PBE+D3(BJ) gives hexagonal InBNAs [P-6m2, #187] a shear modulus (Hill average) of 25.03 GPa, a Young's modulus (Hill average) of 66.19 GPa, an elastic constant C11 of 300.7 GPa, an elastic constant C12 of 148.3 GPa and an elastic constant C13 of 4.77 GPa. MACE-MPA-0 (machine-learned potential) predicts that monoclinic YCu2InO4 [C2/m, #12] has a shear modulus (Hill average) of 31.84 GPa, a Young's modulus (Hill average) of 87.34 GPa, a Poisson's ratio (Hill average) of 0.371, a longitudinal speed of sound in a polycrystal of 5.371 km/s, a transverse speed of sound in a polycrystal of 2.429 km/s and an elastic Debye temperature of 329.3 K.